Cu₃FeRh₄O₉ [#187] | r2SCAN+U | ρ_calc 6.76 g/cc | energy above the convex hull of competing phases 24 meV/atom
Cu15Fe3Sc15GaAlTiO38N [P3] | r2SCAN+U | ρ_calc 4.65 g/cc | energy above the convex hull of competing phases 60 meV/atom
NiRh₂O₄ [#74] | r2SCAN+U | ρ_calc 7.09 g/cc
PdHg₂Sn(101) surface [#64] | r2SCAN+rVV10 | surface energy γ 0.60 J m-2
TiAg₅Hg [#129] | r2SCAN | net spin moment 0.00 μ_B/atom
CaTi2VN4 [P2/c] | r2SCAN | net spin moment 0.00 μ_B/atom
W₂Re₃Os₄B [#194], NSP calculation | r2SCAN | average volume per atom 13.8 Å^3/atom
BiP2O6F [C2221] | r2SCAN+rVV10 | average volume per atom 13.6 Å^3/atom
TiNb₂MoAs₄ [#6] | r2SCAN | ρ_calc 7.51 g/cc | energy above the convex hull of competing phases 49 meV/atom | cohesive energy per atom 5.02 eV/atom | N(EF) 0.35 per eV per atom
Ta₃Re₂C₃ [#139] | r2SCAN | net spin moment 0.00 μ_B/atom
BaB₅O₇N [#4] | r2SCAN | average volume per atom 8.3 Å^3/atom
ZrCrFe [Cmcm], double counting: fixed, kelvin: 600 | PBEsol+DMFT at 600 K with a fixed double counting, paramagnetic | DMFT spectral gap in the paramagnetic state 0.0 eV | m*/m_DFT from DMFT 1.80 | γ_DMFT per f.u. 23.2 mJ/(mol K²) | long-time μ_loc (DMFT) 0.80 μB | DMFT instantaneous local magnetic moment 2.29 μB
CrI₂ [#141] | r2SCAN+rVV10 | ρ_calc 5.09 g/cc | energy above the convex hull of competing phases -19 meV/atom | cohesive energy per atom 2.81 eV/atom [observed: CrI2 (phase not stated): density 5.2 g/cm³, cohesive energy 2.65 eV per atom (heats of formation)]
MnAlF₇ [#20] | r2SCAN+U | formation energy per atom -3.04 eV/atom
Li₅VP₃(010) surface [#44] | r2SCAN | surface energy γ 0.49 J m-2
NiHf₂O₅ [#7] | r2SCAN+U | formation energy per atom -3.18 eV/atom
Cu₅ScO₄ [#14] | r2SCAN | average volume per atom 12.8 Å^3/atom
Fe₂GeO₅ [#141] | r2SCAN+U | largest atom-resolved magnetic moment 4.02 μB | magnetic polarization J 0.00 T | energy gain of the FM state over the most stable alternative spin configuration -59 meV per magnetic atom
Co₅Ni₃ [#224], double counting: fixed, bands: pbesol, kelvin: 600 | PBEsol+DMFT at 600 K with a fixed double counting | magnetic-ion character at the poorer band edge in DMFT, set to 0 if gapless or if a wide band determines the gap 0.00 % | average long-lived magnetic moment of the Co atoms from DMFT 1.32 μB
ZrTiCr2Ge2 [P21/m], (111) surface | r2SCAN | surface energy γ 1.89 J m-2
BaSrZrO4 [Cm] | r2SCAN | ρ_calc 5.62 g/cc | cohesive energy per atom 6.37 eV/atom
HfO(CO3) [P-1] | r2SCAN+rVV10 | ρ_calc 6.64 g/cc | energy above the convex hull of competing phases 216 meV/atom | cohesive energy per atom 6.71 eV/atom
PO₂ [#31] | r2SCAN+rVV10 | net spin moment 0.00 μ_B/atom
CaBi2 [Cmcm] | r2SCAN+rVV10 | net spin moment 0.00 μ_B/atom
Y₂Ge [#148] | PET-OMat, harmonic, on a structure that the potential relaxed and DFT didn't | lowest zone-center optical phonon frequency (MLIP, imaginary shown as negative) 27 cm-1 | maximum phonon frequency at Γ from a machine-learned interatomic potential (no NAC) 206 cm-1 | lowest vibrational wavenumber among modes that double the unit cell (machine-learned force field, negative when imaginary) 14 cm-1 | largest imaginary phonon frequency from a machine-learning potential (given as negative, 0 if none) 0 cm-1 | highest phonon frequency from a machine-learned interatomic potential 206 cm-1 | ⟨ωph⟩ (ML potential) 127 cm-1
NiInGe [#166] | r2SCAN | average volume per atom 17.2 Å^3/atom
Al2CO [R-3m] | diffusion Monte Carlo on cohesion (with LDA's fixed nodes) | atomisation energy per atom calculated with diffusion QMC 5.84 eV/atom
Hf₃GeC₂(101̄0) surface [#194] | r2SCAN | surface energy γ 1.99 J m-2
Mn₄Fe₆O₁₅ [#15] | HSE06 | net spin moment 0.00 μ_B/atom
Mn₂SBr₂ [#119] | r2SCAN+rVV10 | largest atom-resolved magnetic moment 4.18 μB | magnetic polarization J 0.00 T | energy gain of the FM state over the most stable alternative spin configuration -133.4 meV per magnetic atom
K₁₆LiMgV₈Mn₆H₄₈(110) surface [#225] | r2SCAN+rVV10 | surface energy γ 0.83 J m-2
CuBeTiPN4 [I-4], (112) surface | r2SCAN | surface energy γ 2.00 J m-2